1. Al$_4$RuCuCo$_6$ in I4mm, #107: PET-OMat-S (machine-learned potential) compression modulus 163 GPa